Relaxed structures from a DFT study of interstitial Pt at the 90° Shockley partial in Si (Fd-3m)

They can include metastable forms and reference structures, such as a clean host or a free molecule. Learned potentials proposed many of the starting structures, and made any amorphous part.

The defect in the dipole's cell (PtSi576), relaxed in r2SCAN:
577
Lattice="18.8433 -18.9121 -0.0004 21.0148 18.9121 -0.0003 0 0 15.3992" pbc="T T T"
Si 16.46 -12.985 0.049
Si 23.084 -12.992 0.045
Si 18.675 -12.2 0.041
Si 25.256 -12.16 0.036
Si 11.936 -9.832 0.036
Si 14.176 -9.037 0.001
Si 9.706 -5.784 0.049
Si 26.254 9.062 0
Si 28.492 9.866 0.035
Si 15.169 12.17 0.035
Si 21.754 12.212 0.04
Si 17.346 12.992 0.044
Si 23.969 13.001 0.05
Si 21.01 -16.151 0.104
Si 16.554 -15.348 0.09
Si 7.474 -6.649 0.054
Si 9.696 -3.368 0.069
Si 31.777 -2.904 0.106
Si 5.067 -2.745 0.111
Pt 31.582 1.434 0.15
Si 35.353 2.765 0.1
Si 8.649 2.897 0.128
Si 4.342 3.568 0.103
Si 30.732 5.887 0.059
Si 32.98 6.686 0.054
Si 17.249 15.34 0.101
Si 23.871 15.36 0.095
Si 19.42 16.164 0.103
Si 37.944 -0.389 0.197
Si 2.484 0.404 0.196
Si 4.741 -0.39 0.263
Si 35.684 0.408 0.262
Si 9.091 0.619 0.533
Si 31.211 -0.768 0.839
Si 11.361 0.629 1.423
Si 28.955 -0.667 1.522
Si 15.744 -0.394 1.688
Si 24.678 0.402 1.694
Si 26.351 -5.952 1.844
Si 26.388 -3.623 1.806
Si 13.149 -3.47 1.823
Si 19.9 -3.539 1.825
Si 28.59 -2.951 1.802
Si 15.449 -2.739 1.817
Si 22.135 -2.735 1.814
Si 22.415 -0.386 1.752
Si 18.006 0.396 1.75
Si 18.283 2.744 1.812
Si 24.964 2.75 1.816
Si 11.777 2.91 1.782
Si 27.26 3.492 1.817
Si 13.991 3.596 1.8
Si 20.519 3.55 1.824
Si 14.054 5.934 1.84
Si 21.942 -9.85 1.918
Si 15.301 -9.828 1.931
Si 28.52 -9.799 1.864
Si 17.531 -9.048 1.918
Si 24.136 -9.049 1.907
Si 30.738 -6.79 1.862
Si 17.562 -6.686 1.875
Si 24.149 -6.71 1.866
Si 19.794 -5.897 1.866
Si 13.086 -5.849 1.88
Si 20.63 5.909 1.864
Si 27.335 5.872 1.879
Si 16.259 6.704 1.862
Si 22.863 6.702 1.874
Si 9.687 6.797 1.859
Si 16.281 9.047 1.904
Si 22.898 9.065 1.917
Si 11.904 9.807 1.865
Si 18.479 9.851 1.917
Si 25.129 9.851 1.93
Si 17.696 -16.141 2.025
Si 19.893 -15.35 2.02
Si 13.109 -13 1.991
Si 19.787 -12.995 1.973
Si 15.332 -12.196 1.971
Si 21.983 -12.202 1.964
Si 10.815 -9.017 1.963
Si 10.828 -6.614 1.962
Si 32.918 -5.983 1.968
Si 6.317 -5.881 1.984
Si 32.855 -3.651 2.032
Si 6.245 -3.51 2.022
Si 34.993 -2.778 2.036
Si 8.466 -2.646 2.03
Si 5.44 2.769 2.038
Si 34.236 3.547 2.041
Si 7.569 3.661 2.041
Si 7.509 5.992 1.967
Si 29.588 6.656 1.978
Si 29.606 9.054 1.967
Si 18.443 12.204 1.964
Si 25.106 12.222 1.969
Si 20.639 13.004 1.971
Si 20.534 15.36 2.02
Si 22.731 16.153 2.027
Si 1.413 -0.398 2.114
Si 39.02 0.411 2.114
Si 34.634 -0.438 2.212
Si 5.807 0.423 2.212
Si 32.058 2.652 2.159
Si 8.087 -0.309 2.393
Si 32.38 0.294 2.53
Si 12.375 -0.303 3.417
Si 28.003 0.306 3.481
Si 25.722 -0.404 3.613
Si 14.669 0.406 3.588
Si 29.637 -3.757 3.744
Si 16.551 -3.537 3.748
Si 23.19 -3.534 3.747
Si 25.409 -2.75 3.726
Si 18.812 -2.75 3.746
Si 12.025 -2.644 3.74
Si 19.081 -0.399 3.682
Si 21.337 0.408 3.683
Si 14.997 2.749 3.716
Si 28.385 2.653 3.732
Si 21.605 2.759 3.745
Si 17.219 3.539 3.74
Si 23.866 3.549 3.747
Si 10.774 3.758 3.733
Si 18.64 -9.839 3.849
Si 25.224 -9.828 3.837
Si 27.421 -9.054 3.792
Si 20.853 -9.049 3.838
Si 14.198 -6.664 3.809
Si 20.881 -6.691 3.797
Si 27.421 -6.736 3.774
Si 29.642 -6.06 3.777
Si 16.453 -5.9 3.795
Si 23.094 -5.891 3.787
Si 17.324 5.896 3.782
Si 23.97 5.912 3.794
Si 10.781 6.062 3.771
Si 12.999 6.739 3.77
Si 19.539 6.698 3.794
Si 26.224 6.681 3.81
Si 13.002 9.058 3.791
Si 19.572 9.056 3.836
Si 15.199 9.832 3.835
Si 21.786 9.852 3.846
Si 16.463 -12.985 3.902
Si 23.084 -12.993 3.895
Si 18.676 -12.199 3.892
Si 25.256 -12.161 3.887
Si 11.93 -9.844 3.886
Si 14.17 -9.045 3.851
Si 7.473 -6.645 3.906
Si 9.706 -5.782 3.899
Si 9.696 -3.367 3.919
Si 30.711 3.384 3.932
Si 30.716 5.802 3.902
Si 32.951 6.668 3.906
Si 26.254 9.062 3.851
Si 28.491 9.871 3.89
Si 15.17 12.165 3.886
Si 21.754 12.212 3.89
Si 17.344 12.996 3.896
Si 23.969 13.001 3.899
Si 23.871 15.36 3.944
Si 21.009 -16.151 3.954
Si 16.579 -15.345 3.954
Si 31.764 -2.889 3.973
Si 5.067 -2.745 3.96
Si 37.953 -0.393 4.047
Si 2.484 0.404 4.045
Si 35.39 2.762 3.972
Si 8.649 2.897 3.977
Si 4.342 3.568 3.952
Si 17.245 15.346 3.955
Si 19.42 16.161 3.954
Si 4.741 -0.39 4.112
Si 35.698 0.4 4.105
Si 9.093 0.62 4.382
Si 31.322 -0.627 4.471
Si 29.047 -0.625 5.314
Si 11.362 0.629 5.271
Si 15.744 -0.395 5.538
Si 28.636 -2.91 5.645
Si 22.402 -0.387 5.609
Si 18.006 0.395 5.6
Si 24.659 0.404 5.556
Si 11.776 2.911 5.632
Si 13.99 3.596 5.649
Si 28.521 -9.801 5.714
Si 30.738 -6.793 5.712
Si 17.558 -6.691 5.725
Si 24.161 -6.697 5.716
Si 13.085 -5.851 5.729
Si 19.79 -5.9 5.717
Si 26.366 -5.931 5.694
Si 26.423 -3.594 5.657
Si 13.148 -3.471 5.673
Si 19.895 -3.542 5.677
Si 15.449 -2.74 5.667
Si 22.128 -2.737 5.668
Si 18.283 2.744 5.661
Si 24.968 2.75 5.666
Si 20.519 3.549 5.673
Si 27.27 3.485 5.669
Si 14.054 5.934 5.69
Si 20.631 5.908 5.713
Si 27.337 5.866 5.73
Si 16.259 6.702 5.712
Si 22.863 6.701 5.723
Si 9.688 6.796 5.709
Si 11.904 9.804 5.715
Si 13.094 -13.016 5.834
Si 19.79 -12.992 5.823
Si 15.321 -12.207 5.82
Si 21.987 -12.198 5.814
Si 15.295 -9.836 5.781
Si 21.947 -9.844 5.768
Si 17.526 -9.053 5.768
Si 10.814 -9.02 5.811
Si 24.143 -9.04 5.757
Si 10.827 -6.616 5.811
Si 32.917 -5.987 5.816
Si 6.317 -5.879 5.835
Si 7.509 5.991 5.817
Si 29.595 6.636 5.813
Si 16.282 9.045 5.754
Si 29.609 9.041 5.811
Si 22.898 9.065 5.766
Si 18.478 9.851 5.766
Si 25.129 9.851 5.78
Si 18.443 12.205 5.813
Si 25.107 12.221 5.818
Si 20.64 13.003 5.821
Si 17.71 -16.141 5.883
Si 19.903 -15.347 5.875
Si 32.852 -3.656 5.88
Si 6.245 -3.509 5.872
Si 34.981 -2.761 5.884
Si 8.467 -2.646 5.879
Si 31.957 2.659 5.883
Si 5.442 2.769 5.887
Si 34.183 3.523 5.87
Si 7.57 3.66 5.89
Si 20.536 15.359 5.869
Si 22.733 16.153 5.877
Si 1.417 -0.399 5.965
Si 39.025 0.41 5.963
Si 34.625 -0.411 6.056
Si 5.812 0.424 6.059
Si 8.09 -0.309 6.241
Si 32.345 0.325 6.286
Si 12.374 -0.303 7.267
Si 28.042 0.313 7.297
Si 25.747 -0.398 7.45
Si 14.667 0.406 7.437
Si 19.078 -0.399 7.534
Si 21.331 0.409 7.538
Si 27.423 -9.051 7.641
Si 20.883 -6.69 7.646
Si 27.425 -6.732 7.623
Si 29.644 -6.057 7.625
Si 16.451 -5.9 7.645
Si 23.097 -5.887 7.635
Si 29.648 -3.752 7.591
Si 16.549 -3.538 7.599
Si 23.198 -3.531 7.595
Si 18.81 -2.75 7.597
Si 25.419 -2.742 7.573
Si 12.024 -2.644 7.589
Si 14.995 2.749 7.565
Si 28.397 2.658 7.586
Si 21.604 2.76 7.594
Si 17.216 3.539 7.588
Si 23.866 3.549 7.595
Si 10.774 3.757 7.583
Si 17.324 5.895 7.632
Si 23.969 5.912 7.644
Si 10.781 6.062 7.622
Si 13 6.738 7.62
Si 19.538 6.698 7.642
Si 13.003 9.057 7.641
Si 16.459 -12.988 7.75
Si 23.087 -12.99 7.745
Si 18.674 -12.2 7.741
Si 25.259 -12.158 7.736
Si 11.93 -9.846 7.734
Si 18.639 -9.84 7.698
Si 25.227 -9.825 7.686
Si 14.169 -9.045 7.701
Si 20.854 -9.048 7.687
Si 14.197 -6.665 7.659
Si 9.705 -5.783 7.748
Si 30.718 5.802 7.749
Si 26.224 6.679 7.659
Si 19.572 9.055 7.684
Si 26.254 9.061 7.7
Si 15.2 9.831 7.684
Si 21.786 9.851 7.695
Si 28.492 9.866 7.732
Si 15.171 12.163 7.734
Si 21.755 12.211 7.738
Si 17.343 13 7.742
Si 23.97 13 7.748
Si 21.02 -16.149 7.804
Si 16.559 -15.348 7.793
Si 7.474 -6.648 7.752
Si 9.695 -3.368 7.768
Si 31.775 -2.89 7.818
Si 5.069 -2.745 7.809
Si 35.361 2.757 7.808
Si 8.648 2.897 7.828
Si 30.728 3.385 7.764
Si 4.349 3.57 7.803
Si 32.95 6.667 7.752
Si 17.242 15.353 7.797
Si 23.874 15.359 7.792
Si 19.419 16.161 7.801
Si 37.953 -0.392 7.893
Si 2.496 0.406 7.89
Si 4.748 -0.389 7.96
Si 35.695 0.401 7.955
Si 31.335 -0.614 8.245
Si 9.091 0.619 8.233
Si 29.065 -0.619 9.146
Si 11.361 0.629 9.122
Si 15.741 -0.395 9.388
Si 24.676 0.404 9.398
Si 26.37 -5.925 9.542
Si 26.43 -3.587 9.504
Si 13.147 -3.47 9.522
Si 19.898 -3.54 9.525
Si 28.645 -2.903 9.49
Si 15.447 -2.739 9.517
Si 22.134 -2.735 9.516
Si 22.413 -0.386 9.454
Si 18.002 0.396 9.451
Si 18.278 2.745 9.509
Si 24.967 2.751 9.513
Si 11.777 2.91 9.482
Si 27.268 3.486 9.515
Si 13.991 3.596 9.499
Si 20.512 3.551 9.518
Si 14.054 5.934 9.54
Si 15.295 -9.836 9.63
Si 21.949 -9.842 9.617
Si 28.521 -9.799 9.564
Si 17.527 -9.052 9.617
Si 24.145 -9.037 9.606
Si 30.739 -6.791 9.56
Si 17.559 -6.689 9.574
Si 24.164 -6.693 9.565
Si 13.084 -5.85 9.578
Si 19.792 -5.899 9.565
Si 20.629 5.909 9.563
Si 27.338 5.867 9.579
Si 16.259 6.702 9.562
Si 22.862 6.703 9.572
Si 9.688 6.797 9.559
Si 16.282 9.046 9.604
Si 22.897 9.066 9.615
Si 11.905 9.806 9.564
Si 18.479 9.85 9.613
Si 25.128 9.852 9.628
Si 17.709 -16.138 9.721
Si 19.903 -15.345 9.718
Si 13.094 -13.015 9.682
Si 19.792 -12.99 9.671
Si 15.321 -12.206 9.668
Si 21.989 -12.196 9.663
Si 10.814 -9.019 9.658
Si 10.827 -6.615 9.66
Si 32.92 -5.987 9.662
Si 6.317 -5.88 9.682
Si 32.862 -3.657 9.723
Si 6.245 -3.509 9.722
Si 34.99 -2.76 9.734
Si 8.466 -2.646 9.73
Si 31.956 2.653 9.713
Si 5.443 2.77 9.739
Si 34.181 3.523 9.719
Si 7.571 3.661 9.741
Si 7.51 5.992 9.668
Si 29.594 6.643 9.657
Si 29.608 9.046 9.657
Si 18.445 12.202 9.657
Si 25.106 12.222 9.668
Si 20.641 13.001 9.669
Si 20.539 15.356 9.714
Si 22.735 16.152 9.724
Si 1.429 -0.398 9.806
Si 39.046 0.415 9.797
Si 34.628 -0.412 9.905
Si 5.809 0.423 9.912
Si 8.088 -0.309 10.093
Si 32.341 0.316 10.087
Si 12.374 -0.303 11.117
Si 28.053 0.307 11.146
Si 25.755 -0.398 11.298
Si 14.667 0.406 11.288
Si 29.646 -3.756 11.438
Si 16.55 -3.537 11.447
Si 23.202 -3.53 11.444
Si 18.81 -2.75 11.445
Si 25.424 -2.741 11.422
Si 12.024 -2.644 11.44
Si 19.08 -0.399 11.381
Si 21.335 0.408 11.383
Si 14.996 2.749 11.416
Si 28.38 2.655 11.434
Si 21.593 2.76 11.437
Si 17.218 3.539 11.44
Si 23.847 3.551 11.433
Si 10.775 3.758 11.433
Si 18.642 -9.837 11.547
Si 25.226 -9.826 11.536
Si 27.422 -9.052 11.49
Si 14.171 -9.042 11.549
Si 20.856 -9.045 11.536
Si 14.198 -6.662 11.507
Si 20.886 -6.688 11.495
Si 27.423 -6.733 11.472
Si 29.642 -6.059 11.473
Si 16.453 -5.899 11.494
Si 23.1 -5.886 11.485
Si 17.324 5.896 11.482
Si 23.967 5.913 11.492
Si 10.781 6.062 11.471
Si 13 6.739 11.47
Si 19.538 6.699 11.493
Si 26.222 6.684 11.506
Si 13.003 9.059 11.491
Si 19.572 9.057 11.534
Si 26.253 9.064 11.548
Si 15.2 9.834 11.534
Si 21.786 9.852 11.546
Si 16.574 -15.341 11.636
Si 16.465 -12.981 11.597
Si 23.085 -12.991 11.595
Si 18.679 -12.196 11.589
Si 25.257 -12.159 11.586
Si 11.931 -9.841 11.582
Si 7.473 -6.646 11.601
Si 9.706 -5.783 11.598
Si 9.695 -3.368 11.618
Si 35.383 2.767 11.648
Si 30.705 3.402 11.572
Si 30.716 5.813 11.591
Si 32.953 6.674 11.599
Si 28.49 9.87 11.579
Si 15.171 12.168 11.585
Si 21.754 12.212 11.589
Si 17.348 12.991 11.588
Si 23.969 13.001 11.599
Si 17.255 15.34 11.638
Si 23.871 15.36 11.643
Si 19.428 16.159 11.646
Si 21.011 -16.15 11.654
Si 31.775 -2.898 11.652
Si 5.067 -2.745 11.66
Si 37.986 -0.391 11.722
Si 2.484 0.404 11.746
Si 8.65 2.897 11.678
Si 4.343 3.569 11.653
Si 4.741 -0.39 11.813
Si 35.749 0.413 11.77
Si 31.323 -0.626 12.05
Si 9.092 0.619 12.083
Si 29.077 -0.616 13.008
Si 11.361 0.629 12.973
Si 15.744 -0.394 13.237
Si 24.675 0.4 13.246
Si 28.651 -2.902 13.34
Si 22.413 -0.387 13.302
Si 18.006 0.396 13.3
Si 24.935 2.749 13.348
Si 11.777 2.91 13.332
Si 27.215 3.491 13.338
Si 13.991 3.596 13.35
Si 28.522 -9.799 13.413
Si 30.738 -6.786 13.411
Si 17.563 -6.683 13.424
Si 24.164 -6.694 13.414
Si 19.794 -5.896 13.414
Si 26.37 -5.925 13.392
Si 13.086 -5.85 13.428
Si 26.433 -3.586 13.354
Si 13.148 -3.47 13.372
Si 19.898 -3.538 13.373
Si 15.448 -2.739 13.366
Si 22.132 -2.735 13.363
Si 18.283 2.745 13.361
Si 20.518 3.551 13.372
Si 14.054 5.934 13.39
Si 20.63 5.909 13.413
Si 27.332 5.871 13.427
Si 16.259 6.703 13.412
Si 22.862 6.702 13.423
Si 9.688 6.798 13.408
Si 11.905 9.809 13.414
Si 13.117 -12.983 13.526
Si 19.789 -12.991 13.521
Si 15.338 -12.186 13.517
Si 21.986 -12.197 13.513
Si 15.305 -9.821 13.479
Si 21.948 -9.843 13.467
Si 10.815 -9.019 13.508
Si 17.534 -9.044 13.467
Si 24.144 -9.037 13.456
Si 10.828 -6.615 13.511
Si 32.918 -5.977 13.514
Si 6.317 -5.882 13.533
Si 32.007 2.732 13.455
Si 34.212 3.568 13.547
Si 7.509 5.992 13.517
Si 29.592 6.651 13.503
Si 16.282 9.047 13.454
Si 22.898 9.065 13.466
Si 29.605 9.051 13.504
Si 18.479 9.851 13.465
Si 25.129 9.851 13.479
Si 18.444 12.203 13.51
Si 25.106 12.222 13.518
Si 20.64 13.004 13.521
Si 17.699 -16.14 13.574
Si 19.896 -15.347 13.57
Si 32.864 -3.641 13.564
Si 6.244 -3.51 13.572
Si 35.01 -2.784 13.574
Si 8.466 -2.647 13.58
Si 5.441 2.769 13.588
Si 7.569 3.661 13.59
Si 20.536 15.36 13.569
Si 22.732 16.154 13.577
Si 1.413 -0.398 13.665
Si 34.736 -0.434 13.71
Si 32.536 0.361 13.698
Si 39.02 0.411 13.662
Si 5.808 0.423 13.762
Si 8.087 -0.31 13.942
Si 12.375 -0.303 14.967
Si 28.067 0.312 15.005
Si 25.762 -0.398 15.145
Si 14.668 0.406 15.138
Si 19.082 -0.398 15.231
Si 21.337 0.409 15.233
Si 28.323 2.682 15.245
Si 27.422 -9.053 15.34
Si 20.883 -6.689 15.344
Si 27.421 -6.735 15.322
Si 29.641 -6.057 15.326
Si 16.455 -5.896 15.344
Si 23.097 -5.888 15.334
Si 29.638 -3.753 15.297
Si 16.552 -3.535 15.298
Si 23.197 -3.531 15.29
Si 18.813 -2.748 15.295
Si 25.418 -2.742 15.268
Si 12.025 -2.644 15.289
Si 14.997 2.749 15.266
Si 21.603 2.76 15.294
Si 17.219 3.539 15.29
Si 23.862 3.549 15.295
Si 30.576 3.536 15.303
Si 10.774 3.758 15.283
Si 17.324 5.896 15.332
Si 23.968 5.912 15.343
Si 10.78 6.062 15.321
Si 12.999 6.739 15.32
Si 19.539 6.699 15.343
Si 13.002 9.059 15.341
Si 18.64 -9.839 15.397
Si 25.225 -9.827 15.385
Si 20.854 -9.048 15.386
Si 14.201 -6.658 15.358
Si 26.221 6.682 15.357
Si 19.572 9.057 15.385
Si 15.198 9.835 15.383
Si 21.786 9.852 15.396
